Simulation summary

Task: estimate the ωB97X-D3(BJ) result for gaseous Ni(dmap)2⁺ (doublet, cation of: bis(1-dimethylamino-2-propoxo)nickel).
Answer: q_Hirshfeld(Ni) 0.36 e, Hirshfeld charge on each 1-dimethylamino-2-propoxo ligand 0.32 e, Hirshfeld atomic spin population of nickel 0.70 and Hirshfeld spin population on each 1-dimethylamino-2-propoxo ligand 0.15

Task: estimate the ωB97X-D3(BJ) result for gaseous NiHCl⁻ (doublet, anion of: chlorohydridonickel).
Answer: q_Hirshfeld(Ni) -0.24 e, q_Hirshfeld(H) -0.24 e, q_Hirshfeld(Cl) -0.51 e, Hirshfeld atomic spin population of nickel 1.01, Hirshfeld atomic spin population of hydrogen -0.01 and Hirshfeld atomic spin population of chlorine 0.00

Task: estimate the ωB97X-D3(BJ) result for gaseous Ni(C2H4)(CO)2⁻ (doublet, anion of: dicarbonyl(ethylene)nickel).
Answer: q_Hirshfeld(Ni) -0.15 e, net Hirshfeld charge on the ethylene ligand -0.26 e, net Hirshfeld charge of each carbonyl (CO) ligand -0.29 e, Hirshfeld atomic spin population of nickel 0.18, Hirshfeld spin population on the ethylene ligand 0.12 and Hirshfeld spin population per carbonyl ligand 0.35

Task: estimate the ωB97X-D3(BJ) result for gaseous NiCl2(NCMe)⁺ (doublet, cation of: (acetonitrile)dichloronickel).
Answer: q_Hirshfeld(Ni) 0.58 e, Hirshfeld charge q(Cl) per atom 0.02 e, Hirshfeld charge on the acetonitrile ligand 0.38 e, Hirshfeld atomic spin population of nickel 1.70, minimum Hirshfeld spin population on any Cl atom -0.38 and highest Cl Hirshfeld spin population -0.36

Task: estimate the ωB97X-D3(BJ) result for gaseous NiCl2(NH3)⁺ (doublet, cation of: amminedichloronickel) (remark: a ground state's spin is unsure).
Answer: q_Hirshfeld(Ni) 0.51 e, Hirshfeld charge q(Cl) per atom 0.03 e, ammine ligand charge (Hirshfeld) 0.42 e, Hirshfeld atomic spin population of nickel 1.63, per-atom Cl Hirshfeld spin population -0.34 and Hirshfeld ρ_spin(NH3) 0.06

Task: estimate the ωB97X-D3(BJ) result for gaseous NiCpF⁺ (doublet, cation of: (cyclopentadienyl)fluoronickel).
Answer: q_Hirshfeld(Ni) 0.52 e, Hirshfeld charge of the cyclopentadienyl ligand 0.72 e, q_Hirshfeld(F) -0.24 e, Hirshfeld atomic spin population of nickel 1.18, Hirshfeld ρ_spin(Cp) -0.33 and Hirshfeld atomic spin population of fluorine 0.14

Task: estimate the ωB97X-D3(BJ) result for gaseous Ni(NH2)⁺ (triplet, cation of: amidonickel).
Answer: q_Hirshfeld(Ni) 0.77 e, total Hirshfeld charge of the coordinated NH2 group 0.23 e, Hirshfeld atomic spin population of nickel 1.31 and sum of Hirshfeld atomic spin populations over the amido ligand 0.69

Q: What does ωB97X-D3(BJ) give for gaseous Ni(CO)2(PMe3) (name: dicarbonyl(trimethylphosphine)nickel)?
A: The q_Hirshfeld(Ni) is -0.12 e, the net Hirshfeld charge of each carbonyl (CO) ligand is -0.06 e and the Hirshfeld charge on the trimethylphosphine ligand is 0.24 e.